| Compound | Symmetry | Case | Method | Remark | Result |
|---|---|---|---|---|---|
| aluminium nitride | - | Ta on the Al site, defect charge 0, total spin 1, approximate point group C3v | PBEsol on HSE06 geometries | - | net unpaired spin on all aluminum atoms combined 0.34 electrons; net unpaired spin on all nitrogen atoms combined 0.50 electrons; net unpaired spin on all tantalum atoms combined 1.16 electrons |
| copper | Fm$\bar{3}$m, cubic | solute Zn on the (111) surface, surface: vicinal (332) (unreconstructed), step: B (close-packed, triangular microfacet), terrace width: 11.7 Å, line density: 1 Zn/7.6 Å of step, site: substitutional Zn_Cu (top layer, step foot) | DFT (PBEsol) | converged only to about 0.04 eV | WF shift vs. the pristine surface 0.05 eV |
| amorphous ternary oxide containing indium and zinc in a mole ratio of 1 to 1 | - | O atom (bonded to 2 In and 1 Zn at 1.97 to 2.08 Å), defect-free, melt-quenched sample 5 | HSE06 on r²SCAN geometries | such values missed their lab check; a learned potential made the glass | C_Q(¹⁷O) 2.86 MHz |
| an As dangling bond (backed by two Ga and one Al) near the interface of Al2O3 on As-terminated GaAs(001) | - | 1.0 Å into the GaAs from interface 2, the lower As-terminated (001) face of GaAs against Al2O3, total charge +1, reaction: among the atoms of As-H, a step that breaks As-H and forms As-H and As-As | HISS | one path at one site in one model; a more direct path may be much lower; not checked against measurements | energy barrier from the initial state to the transition state 1.27 eV |
| 4H-carborundum | - | complex formed by Mg on the Si site and P on the C site, 4H polytype, charge -1, on the C site with 4 Si at 1.89 Å and the Si site with 4 C at 1.88 to 1.89 Å, atom: Si with 3 C at 1.86 to 1.88 Å and 1 P at 2.12 Å, 2.1 Å from the defect | PBEsol ΔSCF on r²SCAN geometries | such values missed their lab check; the frozen core may make Si's shifts 10 to 20% too large | Si 2p XPS chemical shift vs. the equivalent site in the defect-free crystal -0.46 eV; Si 2p binding energy minus its site-averaged value in the defect-free lattice -0.44 eV |
| Pt | Fm-3m | Cr on Pt's site at the top of the slip by 1/6[11-2] on (111) | r2SCAN meta-GGA | this method probably overstates the magnetism | Bader charge on Cr at the site closest to the fault plane 1.20 e; nearest-neighbor distance of Cr on the site nearest the fault plane 2.74 Å; Bader charge of Cr far from the fault 1.22 e; d$_{NN}$(Cr) far from the fault 2.743 Å; relaxation volume at a bulk-like site far from the fault plane -1.8 Å3 |
| monoclinic gallium sesquioxide | - | Bi on the Ga site, charge +1, spin 1/2, on the Ga site with 6 O at a mean 2.00 Å, about Cs symmetry, nucleus: Bi with 6 O at 2.14 to 2.25 Å, part of the defect and with the most spin | r²SCAN on HSE06 geometries | - | atomic spin population (Voronoi partitioning) 0.204 electrons |
| surface dissociation step Hf(NH$_{2}$)F$_{3}$* + * → Hf(NH$_{2}$)F$_{2}$* + F* on Hf/N-terminated HfN(100) | - | - | harmonic transition-state theory on RPBE//rev-vdW-DF2 | - | log10 of the forward rate constant in s⁻¹ at 200 °C 2.4; log10 of the forward rate constant in s⁻¹ at 300 °C 4.3; log10 of the forward rate constant in s⁻¹ at 400 °C 5.7; log10 of the reverse rate constant in s⁻¹ at 300 °C, per site at unit coverages 4.6 |
| W substituting for Al at the Σ7 (321)[-111] symmetric tilt grain boundary in CsCl-type NiAl | - | one solute atom per 0.92 nm² | RPBE | not checked against measurements | segregation energy at the most stable site, relative to a substitutional site in bulk NiAl (negative = favorable segregation) -0.31 eV |
| conversion of the ring species cyclo[C(CH$_{2}$CH$_{3}$)CH$_{2}$CH$_{2}$CH$_{2}$CH]* to cyclo[C(CH$_{2}$CH$_{3}$)CH$_{2}$CH$_{2}$CHCH]* with release of H* onto Ir(100) | - | - | optB88-vdW//rev-vdW-DF2 | the same calculation in rev-vdW-DF2 missed its lab check | activation energy (E$_{a}$) relative to the adsorbed reactant state 0.44 eV; E$_{TS}$ − E(gas-phase reactant) -1.35 eV |
| SiO$_{2}$/4H-SiC structure with polar interfaces | - | C atom (bonded to 4 Si at 1.87 to 1.88 Å; 3.2 Å from the defect's centre; 3.8 Å into the 4H-SiC from the interface at the Si face (0001) of 4H-SiC) at a C vacancy (charge 0; 6.4 Å into the 4H-SiC from the interface at the Si face (0001) of 4H-SiC) in a stack | r²SCAN ΔSCF on HSE06 geometries | atoms' shifts narrowly missed their lab check; one small model of the interface | shift in the carbon 1s core-electron binding energy from its mean inside the pristine 4H-SiC -0.11 eV |
| ordered Sc$_{0.125}$Al$_{0.875}$N | Cm, monoclinic | Re on the Al site, ordered compound, not a random alloy, Wyckoff site 2a, 4 × N at d$_{avg}$ = 1.91 Å, Δμ$_{i}$ = 0 for every element i (relative to the pure element) | HSE06 hybrid DFT | a hybrid suits this metal reservoir poorly; not checked against measurements | E$_{form}$ (E$_{F}$ at midgap) 5.71 eV; ground-state defect charge for E$_{F}$ − E$_{V}$ = E$_{g}$/2 1 e; E$_{f}$(q = +4, E$_{F}$ = E$_{VBM}$) -0.42 eV; E$_{f}$(q = +3, E$_{F}$ = E$_{VBM}$) -0.20 eV; E$_{f}$(q = +2, E$_{F}$ = E$_{VBM}$) 0.74 eV; E$_{f}$(q = +1, E$_{F}$ = E$_{VBM}$) 3.03 eV |